Crystal & Symmetry & Method & Remark & Result \\
\hline
NbPdZn$_{2}$ & P4/mmm, no. 123 & PET-MAD-S 1.6 (machine-learned potential) & - & VRH shear modulus G 38.21 GPa; Young's modulus (Voigt–Reuss–Hill average) 104.9 GPa; elastic stiffness constant C$_{11}$ 196.7 GPa; elastic stiffness constant C$_{12}$ 87.07 GPa; elastic stiffness constant C$_{13}$ 128.8 GPa; elastic stiffness constant C$_{33}$ 151.4 GPa \\
Ni$_{3}$V & P6$_{3}$/mmc, no. 194 & MACE-MPA-0 (machine-learned potential) & - & VRH shear modulus G 103.8 GPa; Young's modulus (Voigt–Reuss–Hill average) 270.4 GPa; elastic stiffness constant C$_{11}$ 378.7 GPa; elastic stiffness constant C$_{12}$ 155.9 GPa; elastic stiffness constant C$_{13}$ 142.6 GPa; elastic stiffness constant C$_{33}$ 410.0 GPa \\
C$_{2}$Hf$_{2}$NZr & P3m1, no. 156 & MACE-MPA-0 (machine-learned potential) & - & VRH shear modulus G 186.6 GPa; Young's modulus (Voigt–Reuss–Hill average) 455.5 GPa; elastic stiffness constant C$_{11}$ 524.9 GPa; elastic stiffness constant C$_{12}$ 151.9 GPa; elastic stiffness constant C$_{13}$ 150.0 GPa; elastic stiffness constant C$_{33}$ 492.0 GPa \\
ordered PtGe$_{0.5}$Sn$_{0.5}$ & Pmmn, no. 59 & SevenNet-l3i5 (machine-learned potential) & - & VRH shear modulus G 23.97 GPa; Young's modulus (Voigt–Reuss–Hill average) 67.53 GPa; isotropic Poisson ratio (VRH) 0.409; polycrystalline longitudinal sound velocity 3.522 km/s; polycrystalline shear wave velocity 1.385 km/s; θ$_{D}$^el 174.2 K \\
AsAu$_{2}$O$_{8}$P & C2, no. 5 & r2SCAN meta-GGA & - & VRH shear modulus G 16.96 GPa; Young's modulus (Voigt–Reuss–Hill average) 42.97 GPa; excess enthalpy over a mechanical mixture of C2/c AuPO$_{4}$ and C2/c AuAsO$_{4}$ 4.224 meV per atom; isotropic Poisson ratio (VRH) 0.267; polycrystalline longitudinal sound velocity 3.003 km/s; polycrystalline shear wave velocity 1.693 km/s \\
Y6Ni2LiCu3Al6 & P-6 & PET-OMat-S (machine-learned potential) & - & VRH shear modulus G 31.98 GPa; Young's modulus (Voigt–Reuss–Hill average) 83.86 GPa; max. Γ phonon freq. (computed cell) 384.1 cm⁻¹; excess enthalpy over a mechanical mixture of P-62m Y$_{3}$NiCu$_{2}$Al$_{3}$ and P-62m Y$_{3}$NiLi$_{2}$Al$_{3}$ -0.213 meV per atom; isotropic Poisson ratio (VRH) 0.311; polycrystalline longitudinal sound velocity 4.897 km/s \\
Pt4Ni4Ga & I4/mmm & PET-OMat-S (machine-learned potential) & - & VRH shear modulus G 75.92 GPa; Young's modulus (Voigt–Reuss–Hill average) 203.0 GPa; elastic stiffness constant C$_{11}$ 324.3 GPa; elastic stiffness constant C$_{12}$ 132.6 GPa; elastic stiffness constant C$_{13}$ 170.1 GPa; elastic stiffness constant C$_{33}$ 275.1 GPa \\
GaPdRh & I4mm, no. 107 & PET-OMAD-S (machine-learned potential) & - & VRH shear modulus G 64.35 GPa; Young's modulus (Voigt–Reuss–Hill average) 173.4 GPa; elastic stiffness constant C$_{11}$ 258.1 GPa; elastic stiffness constant C$_{12}$ 142.4 GPa; elastic stiffness constant C$_{13}$ 167.4 GPa; elastic stiffness constant C$_{33}$ 230.9 GPa \\
Cu$_{4}$GeHg$_{2}$S$_{8}$Sn & Amm2, no. 38 & PET-OMat-S (machine-learned potential) & - & VRH shear modulus G 23.89 GPa; Young's modulus (Voigt–Reuss–Hill average) 63.72 GPa; max. Γ phonon freq. (computed cell) 344.2 cm⁻¹; excess enthalpy over a mechanical mixture of I-42m Cu$_{2}$HgSnS$_{4}$ and I-42m Cu$_{2}$HgGeS$_{4}$ 4.232 meV per atom; isotropic Poisson ratio (VRH) 0.334; polycrystalline longitudinal sound velocity 4.203 km/s \\
Au$_{4}$Pd$_{4}$Pt & I4/mmm, no. 139 & EAM (force field) & - & VRH shear modulus G 38.69 GPa; Young's modulus (Voigt–Reuss–Hill average) 108.1 GPa; elastic stiffness constant C$_{11}$ 242.0 GPa; elastic stiffness constant C$_{12}$ 125.8 GPa; elastic stiffness constant C$_{13}$ 160.9 GPa; elastic stiffness constant C$_{33}$ 205.5 GPa \\
AlMo$_{2}$W & P4/mmm, no. 123 & MACE-MPA-0 (machine-learned potential) & - & VRH shear modulus G 74.98 GPa; Young's modulus (Voigt–Reuss–Hill average) 201.7 GPa; elastic stiffness constant C$_{11}$ 340.3 GPa; elastic stiffness constant C$_{12}$ 189.9 GPa; elastic stiffness constant C$_{13}$ 167.3 GPa; elastic stiffness constant C$_{33}$ 253.5 GPa \\
CuPt3Co4O8 & R-3m & PET-OMAD-S (machine-learned potential) & - & VRH shear modulus G 99.33 GPa; Young's modulus (Voigt–Reuss–Hill average) 261.9 GPa; elastic stiffness constant C$_{11}$ 348.5 GPa; elastic stiffness constant C$_{12}$ 131.6 GPa; elastic stiffness constant C$_{13}$ 171.0 GPa; elastic stiffness constant C$_{33}$ 611.4 GPa \\
Li$_{4}$N$_{2}$Zn & R-3m, no. 166 & PET-OMAD-S+D3(BJ) (machine-learned potential) & - & VRH shear modulus G 54.55 GPa; Young's modulus (Voigt–Reuss–Hill average) 132.8 GPa; elastic stiffness constant C$_{11}$ 150.0 GPa; elastic stiffness constant C$_{12}$ 30.81 GPa; elastic stiffness constant C$_{13}$ 28.27 GPa; elastic stiffness constant C$_{33}$ 244.5 GPa \\
HgP$_{2}$ & Pna2$_{1}$, no. 33 & SevenNet-l3i5 (machine-learned potential) & - & VRH shear modulus G 15.40 GPa; Young's modulus (Voigt–Reuss–Hill average) 42.50 GPa; isotropic Poisson ratio (VRH) 0.380; polycrystalline longitudinal sound velocity 3.627 km/s; polycrystalline shear wave velocity 1.595 km/s; θ$_{D}$^el 185.8 K \\
Cs$_{2}$F$_{5}$MoO & I4mm, no. 107 & GGA-PBEsol & - & VRH shear modulus G 5.52 GPa; Young's modulus (Voigt–Reuss–Hill average) 14.71 GPa; elastic stiffness constant C$_{11}$ 23.08 GPa; elastic stiffness constant C$_{12}$ 11.09 GPa; elastic stiffness constant C$_{13}$ 10.79 GPa; elastic stiffness constant C$_{33}$ 20.49 GPa \\
AgHfZr$_{2}$ & P4/mmm, no. 123 & SevenNet-0 (machine-learned potential) & doubtful: it relaxed to a cell whose proportions differ from the given one's by over 8% & VRH shear modulus G 15.01 GPa; Young's modulus (Voigt–Reuss–Hill average) 42.96 GPa; elastic stiffness constant C$_{11}$ 127.7 GPa; elastic stiffness constant C$_{12}$ 87.45 GPa; elastic stiffness constant C$_{13}$ 102.0 GPa; elastic stiffness constant C$_{33}$ 103.7 GPa \\
V2IrCo2 & P4/mbm & PET-OMat-S (machine-learned potential) & - & VRH shear modulus G 88.88 GPa; Young's modulus (Voigt–Reuss–Hill average) 236.7 GPa; elastic stiffness constant C$_{11}$ 349.6 GPa; elastic stiffness constant C$_{12}$ 207.8 GPa; elastic stiffness constant C$_{13}$ 165.3 GPa; elastic stiffness constant C$_{33}$ 336.2 GPa \\
GaHfNi$_{2}$SbZr & Fdd2, no. 43 & SevenNet-l3i5 (machine-learned potential) & - & VRH shear modulus G 37.04 GPa; Young's modulus (Voigt–Reuss–Hill average) 101.5 GPa; max. Γ phonon freq. (computed cell) 226.3 cm⁻¹; excess enthalpy over a mechanical mixture of I-42d Zr$_{2}$Ni$_{2}$GaSb and I-42d Hf$_{2}$Ni$_{2}$GaSb 0.827 meV per atom; isotropic Poisson ratio (VRH) 0.370; polycrystalline longitudinal sound velocity 4.551 km/s \\
LaO$_{3}$Sc & P2$_{1}$/m, no. 11 & SevenNet-l3i5+D3(BJ) (machine-learned potential) & - & VRH shear modulus G 42.92 GPa; Young's modulus (Voigt–Reuss–Hill average) 111.3 GPa; isotropic Poisson ratio (VRH) 0.296; polycrystalline longitudinal sound velocity 5.500 km/s; polycrystalline shear wave velocity 2.959 km/s; θ$_{D}$^el 392.7 K \\
CoTa$_{5}$ & C2/m, no. 12 & MACE-MPA-0 (machine-learned potential) & - & VRH shear modulus G 51.91 GPa; Young's modulus (Voigt–Reuss–Hill average) 143.4 GPa; isotropic Poisson ratio (VRH) 0.382; polycrystalline longitudinal sound velocity 4.147 km/s; polycrystalline shear wave velocity 1.814 km/s; θ$_{D}$^el 237.6 K \\
LaO$_{8}$ScTa$_{2}$ & P2, no. 3 & MACE-MPA-0 (machine-learned potential) & - & VRH shear modulus G 42.46 GPa; Young's modulus (Voigt–Reuss–Hill average) 115.4 GPa; max. Γ phonon freq. (computed cell) 783.7 cm⁻¹; excess enthalpy over a mechanical mixture of P2/c LaTaO$_{4}$ and P2/c ScTaO$_{4}$ 45.2 meV per atom; isotropic Poisson ratio (VRH) 0.359; polycrystalline longitudinal sound velocity 5.224 km/s \\
Mg4HfZrTi2O12 & R3 & SevenNet-0+D3(BJ) (machine-learned potential) & - & VRH shear modulus G 74.00 GPa; Young's modulus (Voigt–Reuss–Hill average) 193.2 GPa; elastic stiffness constant C$_{11}$ 278.7 GPa; elastic stiffness constant C$_{12}$ 129.6 GPa; elastic stiffness constant C$_{13}$ 106.3 GPa; elastic stiffness constant C$_{33}$ 250.9 GPa \\
CoPd5HfGe4 & Amm2 & PET-OMat-S (machine-learned potential) & - & VRH shear modulus G 38.45 GPa; Young's modulus (Voigt–Reuss–Hill average) 106.1 GPa; max. Γ phonon freq. (computed cell) 276.2 cm⁻¹; isotropic Poisson ratio (VRH) 0.379; polycrystalline longitudinal sound velocity 4.413 km/s; polycrystalline shear wave velocity 1.947 km/s \\
GeLi$_{4}$S$_{6}$Si & Cm, no. 8 & PET-MAD-S 1.6 (machine-learned potential) & - & VRH shear modulus G 16.50 GPa; Young's modulus (Voigt–Reuss–Hill average) 43.43 GPa; max. Γ phonon freq. (computed cell) 583.8 cm⁻¹; isotropic Poisson ratio (VRH) 0.316; polycrystalline longitudinal sound velocity 5.225 km/s; polycrystalline shear wave velocity 2.709 km/s \\
AlNaPo$_{2}$ & I4/mcm, no. 140 & PET-MAD-S 1.6+D3(BJ) (machine-learned potential) & - & VRH shear modulus G 11.04 GPa; Young's modulus (Voigt–Reuss–Hill average) 28.74 GPa; elastic stiffness constant C$_{11}$ 29.46 GPa; elastic stiffness constant C$_{12}$ 24.41 GPa; elastic stiffness constant C$_{13}$ 11.09 GPa; elastic stiffness constant C$_{33}$ 69.72 GPa \\
Ga$_{2}$NiY & Cmcm, no. 63 & MACE-MPA-0 (machine-learned potential) & - & VRH shear modulus G 43.94 GPa; Young's modulus (Voigt–Reuss–Hill average) 112.2 GPa; isotropic Poisson ratio (VRH) 0.277; polycrystalline longitudinal sound velocity 4.564 km/s; polycrystalline shear wave velocity 2.534 km/s; θ$_{D}$^el 324.2 K \\
AgBa$_{2}$Cu & P2$_{1}$/m, no. 11 & PET-OMAD-S (machine-learned potential) & - & VRH shear modulus G 12.38 GPa; Young's modulus (Voigt–Reuss–Hill average) 31.40 GPa; isotropic Poisson ratio (VRH) 0.268; polycrystalline longitudinal sound velocity 2.594 km/s; polycrystalline shear wave velocity 1.460 km/s; θ$_{D}$^el 152.5 K \\
BaIn$_{2}$Ir & R3m, no. 160 & PET-MAD-S 1.6 (machine-learned potential) & - & VRH shear modulus G 21.44 GPa; Young's modulus (Voigt–Reuss–Hill average) 56.66 GPa; elastic stiffness constant C$_{11}$ 110.6 GPa; elastic stiffness constant C$_{12}$ 68.72 GPa; elastic stiffness constant C$_{13}$ 31.30 GPa; elastic stiffness constant C$_{33}$ 51.50 GPa \\
Ti2VC3 & I4/mmm & PET-OMat-S (machine-learned potential) & - & VRH shear modulus G 181.8 GPa; Young's modulus (Voigt–Reuss–Hill average) 442.0 GPa; elastic stiffness constant C$_{11}$ 492.3 GPa; elastic stiffness constant C$_{12}$ 162.1 GPa; elastic stiffness constant C$_{13}$ 119.6 GPa; elastic stiffness constant C$_{33}$ 543.5 GPa \\
NO$_{5}$Y$_{8}$ & C222, no. 21 & MACE-MPA-0 (machine-learned potential) & - & VRH shear modulus G 60.92 GPa; Young's modulus (Voigt–Reuss–Hill average) 154.3 GPa; max. Γ phonon freq. (computed cell) 394.9 cm⁻¹; excess enthalpy over a mechanical mixture of I4/mmm Y$_{4}$N$_{3}$ and I4/mmm Y$_{4}$O$_{3}$ -15.07 meV per atom; isotropic Poisson ratio (VRH) 0.266; polycrystalline longitudinal sound velocity 5.769 km/s \\
AgLiCdSiSe4 & I-4 & PET-OMAD-S+D3(BJ) (machine-learned potential) & - & VRH shear modulus G 13.86 GPa; Young's modulus (Voigt–Reuss–Hill average) 38.03 GPa; elastic stiffness constant C$_{11}$ 64.68 GPa; elastic stiffness constant C$_{12}$ 47.16 GPa; elastic stiffness constant C$_{13}$ 40.83 GPa; elastic stiffness constant C$_{33}$ 60.44 GPa \\
Ca2Pt2Ge & Fdd2 & MACE-MPA-0 (machine-learned potential) & - & VRH shear modulus G 32.07 GPa; Young's modulus (Voigt–Reuss–Hill average) 82.70 GPa; isotropic Poisson ratio (VRH) 0.289; polycrystalline longitudinal sound velocity 3.618 km/s; polycrystalline shear wave velocity 1.970 km/s; θ$_{D}$^el 234.1 K \\